AgCs2S4V (space group Fddd, orthorhombic) by DFT (r2SCAN) → formation energy -1.15 eV/atom
BiAl2AsO6 (space group P-1) by r²SCAN0 → formation energy -2.32 eV/atom
As2BeRb2Zn (space group Pccm, orthorhombic) by HSE06+D3 → formation energy -0.47 eV/atom
KGeTaO5 (space group P-1) by DFT (r2SCAN) → formation energy -2.50 eV/atom
C51O (space group R3) by hybrid DFT (HSE06) → formation energy 0.18 eV/atom
Cs2PbSnTe4 (space group P-1, triclinic) by r²SCAN+rVV10 → formation energy -0.73 eV/atom
LaNbO4 (space group Pbcn) by r²SCAN+rVV10 → formation energy -3.45 eV/atom
AsBr3Cd2Cs2 (space group P-4m2, tetragonal) by r²SCAN+rVV10 → formation energy -1.25 eV/atom
Hf3NbO (space group Pm-3m, cubic) by DFT (r2SCAN) → formation energy -1.11 eV/atom
Pa3AsN4 (space group R-3m) by DFT (r2SCAN) → formation energy -1.85 eV/atom
Al2MgTe4 (space group R-3m, rhombohedral) by HSE06+D3 → formation energy -0.62 eV/atom
GaI3V (space group Cmcm, orthorhombic) by r²SCAN+rVV10 → formation energy -0.59 eV/atom
K6O9W2 (space group Fm-3m, cubic) by DFT (r2SCAN) → formation energy -2.10 eV/atom
Bi2SiTi4 (space group I4/mcm, tetragonal) by DFT (r2SCAN) → formation energy -0.51 eV/atom
Ni3SbSn (space group P-6m2, hexagonal) by DFT (r2SCAN) → formation energy -0.15 eV/atom
Hg3PrTe (space group Cmcm, orthorhombic) by DFT (r2SCAN) → formation energy -0.70 eV/atom
BiLiNa2O4 (space group P42/mnm, tetragonal) by r²SCAN+rVV10 → formation energy -1.58 eV/atom
Mg27Cd8SnTe36 (space group Pm) by HSEsol → formation energy -0.87 eV/atom
LaS2SbSr2 (space group P-3m1, trigonal) by r²SCAN+rVV10 → formation energy -1.93 eV/atom
BeF2SiSr2 (space group P63/mmc, hexagonal) by r²SCAN+rVV10 → formation energy -2.27 eV/atom
AlInLi2Se3Te (space group Pc, monoclinic) by r²SCAN+rVV10 → formation energy -1.04 eV/atom
IrO47Zr24 (space group P1, triclinic) by DFT (r2SCAN) → formation energy -3.61 eV/atom
C26Sc6Ti21 (space group Fm-3m, cubic) by DFT (PBEsol) → formation energy -0.78 eV/atom
Cs3Ir4P4 (space group I4/mmm, tetragonal) by r²SCAN+rVV10 → formation energy -0.69 eV/atom
Mg2InSb2 (space group P-3m1) by DFT (r2SCAN) → formation energy -0.30 eV/atom
CdZn3Sn4N8 (space group P1) by r²SCAN+rVV10 → formation energy -0.09 eV/atom
Sr2Ga2Ge2O (space group P63/mmc) by r²SCAN+rVV10 → formation energy -1.15 eV/atom
YAlHf2O7 (space group Cmcm) by DFT (r2SCAN) → formation energy -3.71 eV/atom
Cs6Ag3Ta2SbTe12 (space group C2/c) by r²SCAN+rVV10 → formation energy -0.73 eV/atom
SnTe2 (space group P-3m1, trigonal) by rev-vdW-DF2 → formation energy -0.13 eV/atom
fluorite CaF2 by r²SCAN+rVV10 → formation energy -4.30 eV/atom [expt.: formation enthalpy = -1219.6 kJ/mol (fluorite, 298.15 K)]
Pb2ZnTeO6 (space group Fm-3m) by hybrid DFT (HSE06) → formation energy -1.11 eV/atom